First-principles data

We ran r2SCAN+D3(BJ)-ATM on a (10-10)-oriented Mg3RuRh2Sn3 surface [P-62m] (film thickness 13.0 Å) and found that its surface formation energy is 1.51 J/m2.

When a (100)-oriented LaPtGe3 surface [P2/m] (film thickness 12.7 Å) is calculated with rev-vdW-DF2 (remark: doubtful: it includes the strain energy of another functional's geometry), the surface formation energy is 1.14 J/m2.

When the (10-10) surface of layered LiMoO2 [R-3m] (6.4 Å film) is calculated with PBEsol, the surface formation energy is 2.14 J/m2.

We ran PBEsol on a (110)-oriented Ni5As surface [C2/m] (film thickness 8.1 Å) and found that its surface formation energy is 1.84 J/m2.